Simulation summary

Compound; Method; Remark; Distance to the nearest Mo atom (at the step's foot) [Å]; Bader charge (at the step's foot) [e]; Magnitude of its Hirshfeld spin moment (at the step's foot) [μB]
single Sn adatom at a close-packed step of Mo(110); r2SCAN+rVV10; the slab's magnetism may be an artefact; 2.81; -0.25; 0.00